Simulation summary

surface reaction Si3H8* → SiH3SiHSiH3* + H* on the Si-terminated PtSi(011) surface (axes b < a < c) by RPBE//rev-vdW-DF2 (remark: the reactant is unbound in this method, so this means little) → barrier height from the adsorbed reactant to the transition state 0.19 eV
bond scission of adsorbed CH3CH2CH2 that gives CH3CHCH2* and H* on molybdenum (111) by RPBE//rev-vdW-DF2 → barrier height from the adsorbed reactant to the transition state 0.43 eV
scission of chemisorbed SiF2N(CH3)2 into adsorbed N(CH3)2 and adsorbed SiF2 on CsCl-type RuSi(110) with Ru/Si termination by RPBE//rev-vdW-DF2 → barrier height from the adsorbed reactant to the transition state 0.95 eV
surface reaction Al(CH3CH(CH2)CH3)F2(ads) → Al(CH3CH(CH2)CH3)F(ads) + F(ads) on RhAl(110) with Al/Rh termination by RPBE//rev-vdW-DF2 → barrier height from the adsorbed reactant to the transition state 0.61 eV, E_TS − E(gas-phase reactant) -0.39 eV
the reaction SiHI3* → SiI3* + H* on Si-terminated CoSi2(111) by r2SCAN+rVV10//rev-vdW-DF2 (remark: the same calculation in rev-vdW-DF2 missed its lab check; the saddle is mainly another motion than the bond's breaking) → barrier height from the adsorbed reactant to the transition state 0.16 eV, E_TS − E(gas-phase reactant) -0.50 eV
reaction SiClOC(CH3)(CHC(CH3)(O))* → SiOC(CH3)(CHC(CH3)(O))* + Cl* on Ni/Si-terminated NiSi(010) (axes b < a < c) by optB88-vdW//rev-vdW-DF2 (remark: the same calculation in rev-vdW-DF2 missed its lab check) → barrier height from the adsorbed reactant to the transition state 0.69 eV
reaction Ta(NH3)Cp(CO)* → TaCp(CO)* + NH3* on N-terminated ε-TaN(10-11) by RPBE//rev-vdW-DF2 (remark: the barrier may be far too high, as the path may not begin at the reactant's lowest pose; the top lies below the separated reactants or products) → barrier height from the adsorbed reactant to the transition state -0.10 eV
the reaction CH3O* → HCHO* + H* on Al-terminated RuAl(100) by optB88-vdW//rev-vdW-DF2 (remark: the same calculation in rev-vdW-DF2 missed its lab check; a structure isn't fully relaxed) → barrier height from the adsorbed reactant to the transition state 1.42 eV
decomposition of CH2NH* into CHNH* and H* over Si/Ti-terminated TiSi2(131) in the C54 phase (lattice constants ordered a < b < c) by optB88-vdW//rev-vdW-DF2 (remark: the same calculation in rev-vdW-DF2 missed its lab check) → barrier height from the adsorbed reactant to the transition state 0.66 eV, E_TS − E(gas-phase reactant) -1.57 eV
CH2OH(a) → CH2(a) + OH(a) on the ruthenium (10-15) surface by optB88-vdW//rev-vdW-DF2 (remark: the same calculation in rev-vdW-DF2 missed its lab check) → barrier height from the adsorbed reactant to the transition state 0.51 eV
reaction Ti(N(CH3)2)* → Ti(CH3NCH2)* + H* on Al-terminated γ-TiAl(110) by rev-vdW-DF2 (remark: this method missed its lab check; the barrier may be too low, as DFT didn't follow the whole path) → barrier height from the adsorbed reactant to the transition state 0.54 eV
reaction Ti(HN(CH3)2)(N(CH3)2)N* → Ti(N(CH3)2)N* + HN(CH3)2* on N/Ti-terminated TiN(100) by rev-vdW-DF2 (remark: this method missed its lab check) → barrier height from the adsorbed reactant to the transition state 1.06 eV
fluorine loss from adsorbed SiH2F (SiH2F* → SiH2* + F*) on the Mo/Si-terminated (110) slab of tetragonal MoSi2 by r2SCAN+rVV10//rev-vdW-DF2 (remark: the same calculation in rev-vdW-DF2 missed its lab check) → barrier height from the adsorbed reactant to the transition state 1.02 eV
bond scission of adsorbed Rh(CH2CHCH2)2 that gives Rh(CH2CHCH2)(CH2CHCH)* and H* on rhodium (211) by RPBE//rev-vdW-DF2 → barrier height from the adsorbed reactant to the transition state 0.54 eV
elementary step *SiH3N(C(CH3)(NCH(CH3)2))(CH(CH3)2) → *SiH2N(C(CH3)(NCH(CH3)2))(CH(CH3)2) + *H on the Co/Si termination of CoSi(100) by optB88-vdW//rev-vdW-DF2 (remark: the same calculation in rev-vdW-DF2 missed its lab check; it probably has a faster way to split) → barrier height from the adsorbed reactant to the transition state 0.50 eV, E_TS − E(gas-phase reactant) -2.01 eV
reaction Ni(acac)* → Ni(CH3C(O)CHC(CH2)O)* + H* on Ni(111), acac: acetylacetonate by r2SCAN+rVV10//rev-vdW-DF2 (remark: the same calculation in rev-vdW-DF2 missed its lab check) → barrier height from the adsorbed reactant to the transition state 0.36 eV